## TiIr2Ga [P4/mmm], Al substituting for Ga, 1 in 8
DFT-r2SCAN results
density of states within about 0.4 eV of the Fermi level: 0.446 states/eV per atom

## Ni6CuAl5 [C2/m], Ga substituting for Ni (next to 7 Al, 1 Cu and 6 Ni), 1 in 12
DFT-PBEsol results
density of states within about 0.4 eV of the Fermi level: 0.427 states/eV per atom

## orthorhombic CSnPb2 [Pmn2_1]
rev-vdW-DF2 results
density of states within about 0.4 eV of the Fermi level: 0.428 states/eV per atom

## trigonal Ti2Si2MoC5 [P3m1], Mg at the Ti position (site 1 of 2), 1 of 8 replaced
DFT-PBEsol results
density of states within about 0.4 eV of the Fermi level: 0.267 states/eV per atom

## cubic Mg7Au [Fm-3m], Ca at the Mg position (next to 12 Mg), 1 of 56 replaced
vdW-DF-cx results
remark: doubtful
density of states within about 0.4 eV of the Fermi level: 0.475 states/eV per atom

## cubic LiWF6 [Fm-3m], Mg at the Li position, 1 of 4 replaced
r2SCAN+SOC results
remark: doubtful: the average over energy may be far from the value at the Fermi level itself, and can even change the other way
density of states within about 0.4 eV of the Fermi level: 0.693 states/eV per atom

## orthorhombic BaCaZn2Sn2 [Imm2]
DFT-r2SCAN results
density of states within about 0.4 eV of the Fermi level: 0.246 states/eV per atom

## marcasite-type ruthenium dinitride, Cd at the Ru position, 1 of 8 replaced
DFT-HSE06 results
density of states within about 0.4 eV of the Fermi level: 0.158 states/eV per atom

## Au5CuBi [P4/mmm], Ag substituting for Bi, 1 in 4
HISS results
density of states within about 0.4 eV of the Fermi level: 0.266 states/eV per atom

## CaZnSi [P63/mmc], neutral Zn vacancy, 24-atom cell
r2SCAN-L results
density of states within about 0.4 eV of the Fermi level: 0.243 states/eV per atom

## Zr5Ge4 [P63/mcm], neutral H interstitial, 36-atom cell
DFT-HSE06 results
density of states within about 0.4 eV of the Fermi level: 0.350 states/eV per atom

## Ta5Nb2Co6 [R-3m]
r2SCAN+rVV10 results
density of states within about 0.4 eV of the Fermi level: 0.972 states/eV per atom

## rhombohedral La8Ir3Te4Se [R-3m], neutral Ir vacancy defect, 32-atom simulation cell
DFT-PBEsol results
density of states within about 0.4 eV of the Fermi level: 0.784 states/eV per atom

## hexagonal Nb4InGaB2 [P-6m2], Ge at the Ga position, 1 of 4 replaced
DFT-PBEsol results
density of states within about 0.4 eV of the Fermi level: 0.344 states/eV per atom

## tetragonal MgPd14Sb [P4/mmm], Pt at the Pd position (site 1 of 5), 1 of 28 replaced
DFT-HSE06 results
density of states within about 0.4 eV of the Fermi level: 0.733 states/eV per atom

## kappa-phase Zr9Mo4O3
HISS results
density of states within about 0.4 eV of the Fermi level: 0.444 states/eV per atom

## orthorhombic Ta5B2P [Fmmm], Co at the Ta position (4-fold site), 1 of 20 replaced
PBEsol+SOC results
density of states within about 0.4 eV of the Fermi level: 0.306 states/eV per atom
net spin moment of the cell: 0.570 μB
largest spin moment on one atom: 0.504 μB
largest orbital moment on one atom, in size: 0.074 μB

## MgLaNi2Si2 [P-3m1]
DFT-PBEsol results
density of states within about 0.4 eV of the Fermi level: 0.606 states/eV per atom

## monoclinic CaCoGa4 [P2_1/m], Al at the Co position, 1 of 4 replaced
DFT-PBEsol results
density of states within about 0.4 eV of the Fermi level: 0.418 states/eV per atom

## A15 Ta3Sn, Al at the Sn position, 1 of 16 replaced
DFT-HSE06 results
density of states within about 0.4 eV of the Fermi level: 0.775 states/eV per atom

## cubic Fr2WF6 [Fm-3m], Nb at the W position, 1 of 4 replaced
DFT-r2SCAN results
density of states within about 0.4 eV of the Fermi level: 0.929 states/eV per atom

## Mn2Fe5Co [P3m1]
HLE17 results
density of states within about 0.4 eV of the Fermi level: 1.536 states/eV per atom

## Hf3IrAl3Si2 [P31m], Sb substituting for Si, 1 in 6
DFT (LDA) results
density of states within about 0.4 eV of the Fermi level: 0.621 states/eV per atom

## Sr8PtBi5 [I-4], neutral Pt interstitial, 28-atom cell
DFT-HSE06 results
density of states within about 0.4 eV of the Fermi level: 0.144 states/eV per atom